Relaxed structures from a DFT study of As on Ga's site next to Si on Ga's site in GaAs (F-43m)

They can include metastable forms, forms that only their symmetry keeps from distorting, and reference structures, such as a clean host or a free molecule. Many lattices were held, and may come from another functional. Learned potentials proposed many of the starting structures, and made any amorphous part.

A supercell with the defect (33 As, 30 Ga and 1 Si atoms, charge +1), relaxed in r2SCAN:
64
Lattice="0 0 -11.3358 11.3362 0 0 0 -11.3362 0" pbc="T T T"
Ga 8.48 -8.494 -11.296
Ga 11.317 -5.664 -11.31
Ga 2.768 -2.823 -11.305
Si 11.244 -0.026 -11.26
As 1.358 -9.962 -9.949
As 7.08 -9.922 -9.897
As 4.231 -7.089 -9.94
As 9.907 -7.085 -9.898
As 1.413 -4.283 -9.885
As 7.073 -4.242 -9.923
As 4.232 -1.408 -9.941
As 9.883 -1.397 -9.898
Ga 8.507 -11.318 -8.462
Ga 5.662 -8.478 -8.52
Ga 11.305 -8.507 -8.482
Ga 2.841 -5.707 -8.481
Ga 8.486 -5.658 -8.497
Ga 0.002 -2.851 -8.494
Ga 5.648 -2.829 -8.524
Ga 2.822 -0.023 -8.509
As 4.249 -9.91 -7.124
As 1.422 -7.123 -7.061
As 7.087 -7.088 -7.083
As 4.256 -4.267 -7.106
As 9.917 -4.263 -7.074
As 1.416 -1.433 -7.088
As 7.106 -1.438 -7.126
As 9.943 -9.927 -7.036
Ga 5.749 -11.299 -5.762
Ga 2.881 -8.515 -5.655
Ga 8.524 -8.482 -5.66
Ga 5.682 -5.654 -5.679
Ga 2.845 -2.856 -5.705
Ga 8.487 -2.849 -5.672
Ga 0.018 -5.67 -5.646
Ga 0.025 -0.041 -5.638
As 4.367 -1.428 -4.447
As 7.104 -9.899 -4.256
As 4.252 -7.051 -4.257
As 9.893 -1.423 -4.252
As 1.488 -9.965 -4.209
As 9.959 -7.119 -4.218
As 7.104 -4.275 -4.239
As 1.411 -4.205 -4.228
Ga 5.702 -8.441 -2.871
Ga 5.66 -2.826 -2.881
Ga 0.05 -8.54 -2.782
Ga 8.517 -5.7 -2.816
Ga 2.825 -5.642 -2.839
Ga 11.242 -2.853 -2.808
As 2.942 -0.112 -2.771
Ga 8.486 -0.016 -2.832
As 9.928 -9.96 -1.353
As 4.307 -9.806 -1.414
As 1.406 -7.053 -1.411
As 7.084 -7.074 -1.403
As 9.884 -4.275 -1.391
As 4.211 -4.194 -1.433
As 7.05 -1.407 -1.432
As 1.179 -1.417 -1.276
Ga 5.661 -11.317 0
Ga 2.797 -8.486 -0.023
Ga 5.636 -5.637 -0.018
Ga 8.465 -2.824 -0.026

A supercell with the defect (33 As, 30 Ga and 1 Si atoms, charge +1), relaxed in HSE06:
64
Lattice="0 0 -11.3358 11.3362 0 0 0 -11.3362 0" pbc="T T T"
Ga 8.479 -8.495 -11.295
Ga 11.318 -5.666 -11.31
Ga 2.763 -2.818 -11.307
Si 11.238 -0.027 -11.256
As 1.351 -9.967 -9.953
As 7.076 -9.923 -9.899
As 4.227 -7.093 -9.943
As 9.908 -7.086 -9.898
As 1.411 -4.28 -9.887
As 7.072 -4.244 -9.923
As 4.231 -1.409 -9.941
As 9.88 -1.396 -9.897
Ga 8.505 -11.316 -8.461
Ga 5.662 -8.477 -8.521
Ga 11.305 -8.509 -8.481
Ga 2.839 -5.706 -8.483
Ga 8.487 -5.659 -8.496
Ga 0.001 -2.85 -8.494
Ga 5.648 -2.83 -8.523
Ga 2.823 -0.022 -8.509
As 4.249 -9.909 -7.125
As 1.421 -7.122 -7.06
As 7.087 -7.088 -7.083
As 4.255 -4.267 -7.106
As 9.917 -4.262 -7.074
As 1.416 -1.431 -7.089
As 7.108 -1.44 -7.126
As 9.945 -9.928 -7.035
Ga 5.753 -11.296 -5.765
Ga 2.882 -8.514 -5.655
Ga 8.526 -8.482 -5.66
Ga 5.681 -5.655 -5.678
Ga 2.845 -2.852 -5.703
Ga 8.49 -2.848 -5.669
Ga 0.018 -5.669 -5.645
Ga 0.028 -0.041 -5.634
As 4.368 -1.418 -4.445
As 7.107 -9.899 -4.256
As 4.251 -7.05 -4.257
As 1.497 -9.97 -4.203
As 9.96 -7.121 -4.217
As 7.103 -4.274 -4.239
As 1.41 -4.202 -4.226
As 9.895 -1.422 -4.25
Ga 5.702 -8.445 -2.875
Ga 5.661 -2.824 -2.88
Ga 0.052 -8.545 -2.78
Ga 8.516 -5.701 -2.817
Ga 2.827 -5.639 -2.839
Ga 11.245 -2.848 -2.8
As 2.946 -0.113 -2.777
Ga 8.49 -0.014 -2.83
As 4.301 -9.817 -1.424
As 1.407 -7.053 -1.413
As 7.082 -7.076 -1.403
As 9.884 -4.276 -1.39
As 4.21 -4.191 -1.432
As 7.052 -1.407 -1.432
As 9.93 -9.962 -1.347
As 1.18 -1.401 -1.276
Ga 5.66 -11.321 -0.002
Ga 2.791 -8.494 -0.027
Ga 5.634 -5.638 -0.018
Ga 8.465 -2.826 -0.025

A supercell with the defect (33 As, 30 Ga and 1 Si atoms, charge +1), relaxed in PBEsol:
64
Lattice="0 0 -11.3358 11.3362 0 0 0 -11.3362 0" pbc="T T T"
Ga 5.663 -11.316 -11.332
Ga 8.476 -8.494 -11.293
Ga 11.32 -5.66 -11.308
Ga 2.773 -2.823 -11.31
Si 11.247 -0.021 -11.261
As 1.361 -9.957 -9.943
As 7.082 -9.924 -9.891
As 4.23 -7.088 -9.94
As 9.906 -7.082 -9.9
As 1.418 -4.281 -9.885
As 7.072 -4.242 -9.924
As 4.233 -1.409 -9.941
As 9.879 -1.403 -9.902
Ga 8.512 -11.321 -8.457
Ga 5.662 -8.477 -8.52
Ga 11.301 -8.507 -8.482
Ga 2.844 -5.711 -8.476
Ga 8.486 -5.657 -8.497
Ga 0.001 -2.851 -8.499
Ga 5.647 -2.831 -8.523
Ga 2.825 -0.024 -8.508
As 4.249 -9.909 -7.124
As 1.419 -7.125 -7.059
As 7.086 -7.087 -7.084
As 4.256 -4.267 -7.106
As 9.916 -4.261 -7.075
As 1.413 -1.432 -7.092
As 7.102 -1.44 -7.125
As 9.945 -9.928 -7.033
Ga 5.749 -11.298 -5.76
Ga 2.88 -8.518 -5.651
Ga 8.523 -8.482 -5.662
Ga 5.683 -5.654 -5.677
Ga 2.838 -2.861 -5.709
Ga 8.486 -2.85 -5.671
Ga 0.016 -5.672 -5.648
Ga 0.03 -0.041 -5.634
As 4.353 -1.429 -4.449
As 7.105 -9.9 -4.255
As 4.25 -7.05 -4.258
As 9.89 -1.421 -4.255
As 1.491 -9.97 -4.203
As 9.958 -7.12 -4.22
As 7.106 -4.278 -4.236
As 1.409 -4.209 -4.23
Ga 5.702 -8.443 -2.873
Ga 5.659 -2.826 -2.885
Ga 0.051 -8.543 -2.783
Ga 8.521 -5.705 -2.811
Ga 2.826 -5.643 -2.838
Ga 11.242 -2.854 -2.816
As 2.952 -0.117 -2.756
Ga 8.489 -0.014 -2.83
As 9.924 -9.954 -1.354
As 4.306 -9.799 -1.405
As 7.079 -7.075 -1.402
As 1.403 -7.05 -1.412
As 9.886 -4.271 -1.391
As 4.214 -4.195 -1.436
As 7.045 -1.404 -1.435
As 1.198 -1.406 -1.304
Ga 2.791 -8.483 -0.018
Ga 5.634 -5.637 -0.016
Ga 8.461 -2.823 -0.03

A supercell with the defect (33 As, 30 Ga and 1 Si atoms, charge +1), relaxed in RPBE:
64
Lattice="0 0 -11.3358 11.3362 0 0 0 -11.3362 0" pbc="T T T"
Ga 8.475 -8.494 -11.292
Ga 11.319 -5.661 -11.304
Ga 2.759 -2.815 -11.315
Si 11.236 -0.021 -11.254
As 1.351 -9.965 -9.95
As 7.082 -9.927 -9.889
As 4.226 -7.092 -9.949
As 9.905 -7.083 -9.898
As 1.421 -4.285 -9.881
As 7.071 -4.242 -9.926
As 4.228 -1.405 -9.947
As 9.876 -1.4 -9.902
Ga 8.514 -11.318 -8.451
Ga 5.662 -8.471 -8.525
Ga 11.301 -8.509 -8.483
Ga 2.845 -5.718 -8.474
Ga 8.484 -5.655 -8.497
Ga 11.334 -2.851 -8.502
Ga 5.641 -2.828 -8.53
Ga 2.822 -0.021 -8.51
As 4.246 -9.903 -7.13
As 1.419 -7.131 -7.056
As 7.087 -7.087 -7.083
As 4.258 -4.268 -7.107
As 9.918 -4.262 -7.073
As 1.412 -1.432 -7.094
As 7.103 -1.444 -7.128
As 9.951 -9.93 -7.026
Ga 5.758 -11.285 -5.772
Ga 8.529 -8.477 -5.661
Ga 5.686 -5.65 -5.677
Ga 2.84 -2.857 -5.711
Ga 8.485 -2.851 -5.67
Ga 2.879 -8.522 -5.646
Ga 0.021 -5.669 -5.646
Ga 0.038 -0.041 -5.626
As 4.363 -1.418 -4.46
As 7.11 -9.897 -4.256
As 4.248 -7.046 -4.259
As 9.89 -1.419 -4.255
As 1.511 -9.988 -4.186
As 9.971 -7.126 -4.216
As 7.112 -4.282 -4.23
As 1.411 -4.202 -4.227
Ga 5.701 -8.441 -2.879
Ga 5.658 -2.822 -2.893
Ga 0.059 -8.556 -2.78
Ga 8.525 -5.714 -2.81
Ga 2.826 -5.639 -2.837
Ga 11.239 -2.852 -2.812
Ga 8.49 -0.012 -2.826
As 2.963 -0.14 -2.749
As 4.302 -9.805 -1.416
As 7.076 -7.077 -1.398
As 1.401 -7.048 -1.414
As 9.885 -4.274 -1.387
As 4.209 -4.183 -1.438
As 7.042 -1.403 -1.437
As 9.927 -9.958 -1.346
As 1.18 -1.395 -1.294
Ga 5.66 -11.312 0.001
Ga 2.783 -8.492 -0.024
Ga 5.627 -5.63 -0.021
Ga 8.458 -2.821 -0.033
